Formula	Space group	Case	Method	Remark	Result
ScSb	P6$_3$/mmc	at 1 GPa	r2SCAN	-	basal-plane ρ$_e$-ph at 300 K 18.18 μΩ·cm; c-axis ρ$_e$-ph at 300 K 29.69 μΩ·cm; total EPC strength λ 0.084; electron mean free path λ (300 K) 27.79 nm
ZnMoPt$_6$	P4/mmm	on the lattice of MgMoPt6	r2SCAN	-	basal-plane ρ$_e$-ph at 300 K 26.54 μΩ·cm; c-axis ρ$_e$-ph at 300 K 65.01 μΩ·cm; total EPC strength λ 0.318; electron mean free path λ (300 K) 5.496 nm
Nb$_4$ZnSiC$_2$	P-6m2	on the lattice of Nb4ZnAlC2	PBEsol	-	basal-plane ρ$_e$-ph at 300 K 54.36 μΩ·cm; c-axis ρ$_e$-ph at 300 K 181.1 μΩ·cm; total EPC strength λ 1.572; electron mean free path λ (300 K) 2.451 nm
In$_2$AlP$_3$	P-3m1	-1% biaxial strain in the (0001) plane	PBEsol	-	basal-plane ρ$_e$-ph at 300 K 39.24 μΩ·cm; c-axis ρ$_e$-ph at 300 K 39.80 μΩ·cm; total EPC strength λ 0.929; electron mean free path λ (300 K) 3.259 nm
MgZrRuCu	P4mm	-	r2SCAN	-	basal-plane ρ$_e$-ph at 300 K 27.95 μΩ·cm; c-axis ρ$_e$-ph at 300 K 22.93 μΩ·cm; total EPC strength λ 0.435; electron mean free path λ (300 K) 5.324 nm
Hf$_4$ZnP	I422	-	r2SCAN	doubtful	basal-plane ρ$_e$-ph at 300 K 74.83 μΩ·cm; c-axis ρ$_e$-ph at 300 K 45.08 μΩ·cm; total EPC strength λ 0.545; electron mean free path λ (300 K) 2.904 nm
Y$_3$Ir$_2$Cu	P4/mmm	-	r2SCAN	-	basal-plane ρ$_e$-ph at 300 K 13.23 μΩ·cm; c-axis ρ$_e$-ph at 300 K 18.43 μΩ·cm; electron mean free path λ (300 K) 10.52 nm
Mg$_5$Pd	P4/mmm	-	r2SCAN	-	basal-plane ρ$_e$-ph at 300 K 5.393 μΩ·cm; c-axis ρ$_e$-ph at 300 K 6.811 μΩ·cm; total EPC strength λ 0.227; electron mean free path λ (300 K) 23.02 nm
TaRh$_5$	P-62m	-	r2SCAN	-	basal-plane ρ$_e$-ph at 300 K 34.83 μΩ·cm; c-axis ρ$_e$-ph at 300 K 27.31 μΩ·cm; total EPC strength λ 0.614; electron mean free path λ (300 K) 3.243 nm
HfTa$_2$Zr$_3$N$_6$	P-6m2	-	r2SCAN	-	basal-plane ρ$_e$-ph at 300 K 88.17 μΩ·cm; total EPC strength λ 0.645; electron mean free path λ (300 K) 3.432 nm
Mg2Sc2Cu3Zn	P-4m2	-	r2SCAN	-	basal-plane ρ$_e$-ph at 300 K 18.01 μΩ·cm; c-axis ρ$_e$-ph at 300 K 18.10 μΩ·cm; total EPC strength λ 0.410; electron mean free path λ (300 K) 6.303 nm
tetragonal NbMoAg2Al4	P-4m2	at the lattice parameters of NbMoCu2Al4	r2SCAN	-	basal-plane ρ$_e$-ph at 300 K 39.73 μΩ·cm; c-axis ρ$_e$-ph at 300 K 40.69 μΩ·cm; total EPC strength λ 0.610; electron mean free path λ (300 K) 4.203 nm
Ta4SnC2P	P-6m2	-	r2SCAN	-	basal-plane ρ$_e$-ph at 300 K 20.59 μΩ·cm; c-axis ρ$_e$-ph at 300 K 47.81 μΩ·cm; total EPC strength λ 0.573; electron mean free path λ (300 K) 5.229 nm
TiRuIr$_6$	P4/mmm	-	r2SCAN	-	basal-plane ρ$_e$-ph at 300 K 15.78 μΩ·cm; c-axis ρ$_e$-ph at 300 K 14.73 μΩ·cm; total EPC strength λ 0.434; electron mean free path λ (300 K) 5.250 nm
TaMo$_3$N$_4$	P-3m1	-	r2SCAN	doubtful	basal-plane ρ$_e$-ph at 300 K 14.56 μΩ·cm; c-axis ρ$_e$-ph at 300 K 73.42 μΩ·cm; total EPC strength λ 0.807; electron mean free path λ (300 K) 4.967 nm
TiRuAl	P-62m	-	PBEsol	doubtful	basal-plane ρ$_e$-ph at 300 K 231.8 μΩ·cm; c-axis ρ$_e$-ph at 300 K 118.4 μΩ·cm; total EPC strength λ 1.396; electron mean free path λ (300 K) 1.040 nm
TiW$_5$	P-3m1	-	r2SCAN	-	basal-plane ρ$_e$-ph at 300 K 5.465 μΩ·cm; c-axis ρ$_e$-ph at 300 K 6.307 μΩ·cm; total EPC strength λ 0.191; electron mean free path λ (300 K) 19.12 nm
ZnZr$_6$Sn	P-6m2	-	r2SCAN	doubtful	basal-plane ρ$_e$-ph at 300 K 98.44 μΩ·cm; c-axis ρ$_e$-ph at 300 K 52.84 μΩ·cm; total EPC strength λ 0.251; electron mean free path λ (300 K) 6.538 nm
Sr2Cd2SiGe	P4mm	on the lattice of Sr2Mg2SiGe	PBEsol	doubtful	basal-plane ρ$_e$-ph at 300 K 52.66 μΩ·cm; c-axis ρ$_e$-ph at 300 K 291.1 μΩ·cm; total EPC strength λ 0.240; electron mean free path λ (300 K) 8.985 nm
La$_2$C	P-3m1	-	r2SCAN	-	basal-plane ρ$_e$-ph at 300 K 49.50 μΩ·cm; c-axis ρ$_e$-ph at 300 K 56.32 μΩ·cm; total EPC strength λ 0.406; electron mean free path λ (300 K) 5.470 nm
YAg2In4	P4/mmm	on the lattice of ScAg2In4	PBEsol	-	basal-plane ρ$_e$-ph at 300 K 15.68 μΩ·cm; c-axis ρ$_e$-ph at 300 K 23.57 μΩ·cm; total EPC strength λ 0.413; electron mean free path λ (300 K) 9.681 nm
TiNb2Mo3	P4/mmm	-	r2SCAN	-	basal-plane ρ$_e$-ph at 300 K 14.20 μΩ·cm; c-axis ρ$_e$-ph at 300 K 17.56 μΩ·cm; total EPC strength λ 0.881; electron mean free path λ (300 K) 4.631 nm
NbIr$_3$	P6$_3$/mmc	-	PBEsol	-	basal-plane ρ$_e$-ph at 300 K 9.469 μΩ·cm; c-axis ρ$_e$-ph at 300 K 6.729 μΩ·cm; total EPC strength λ 0.215; electron mean free path λ (300 K) 17.90 nm
MgScIrPt	P4mm	-	r2SCAN	-	basal-plane ρ$_e$-ph at 300 K 14.48 μΩ·cm; c-axis ρ$_e$-ph at 300 K 7.152 μΩ·cm; total EPC strength λ 0.098; electron mean free path λ (300 K) 27.92 nm
BaCu$_2$BP	I4mm	-	r2SCAN	-	basal-plane ρ$_e$-ph at 300 K 46.35 μΩ·cm; c-axis ρ$_e$-ph at 300 K 150.0 μΩ·cm; total EPC strength λ 0.805; electron mean free path λ (300 K) 2.827 nm
Y$_3$AlN	Pm-3m	-1.6% biaxial strain in the (111) plane	PBEsol	-	basal-plane ρ$_e$-ph at 300 K 22.11 μΩ·cm; c-axis ρ$_e$-ph at 300 K 22.62 μΩ·cm; total EPC strength λ 0.206; electron mean free path λ (300 K) 10.33 nm
BaPd2P4	I4/mmm	on the lattice of BaNi2P4	r2SCAN	-	basal-plane ρ$_e$-ph at 300 K 28.11 μΩ·cm; c-axis ρ$_e$-ph at 300 K 48.50 μΩ·cm; total EPC strength λ 0.382; electron mean free path λ (300 K) 8.031 nm
Rh$_3$Pt	I4/mmm	-	r2SCAN	-	basal-plane ρ$_e$-ph at 300 K 6.136 μΩ·cm; c-axis ρ$_e$-ph at 300 K 6.839 μΩ·cm; total EPC strength λ 0.422; electron mean free path λ (300 K) 6.496 nm
V$_2$Ru	P-3m1	on the lattice of Ta2Ru	PBEsol	-	basal-plane ρ$_e$-ph at 300 K 44.76 μΩ·cm; c-axis ρ$_e$-ph at 300 K 36.25 μΩ·cm; total EPC strength λ 0.553; electron mean free path λ (300 K) 4.243 nm
YTiAl	P4/nmm	-	r2SCAN	-	basal-plane ρ$_e$-ph at 300 K 88.51 μΩ·cm; c-axis ρ$_e$-ph at 300 K 96.86 μΩ·cm; total EPC strength λ 0.469; electron mean free path λ (300 K) 2.410 nm
CaLaAg$_2$As$_2$	P-3m1	-	r2SCAN	-	basal-plane ρ$_e$-ph at 300 K 61.88 μΩ·cm; c-axis ρ$_e$-ph at 300 K 229.0 μΩ·cm; total EPC strength λ 0.528; electron mean free path λ (300 K) 3.596 nm
YNi$_2$In	P6$_3$/mmc	-	r2SCAN	-	basal-plane ρ$_e$-ph at 300 K 19.61 μΩ·cm; c-axis ρ$_e$-ph at 300 K 32.72 μΩ·cm; total EPC strength λ 0.400; electron mean free path λ (300 K) 5.344 nm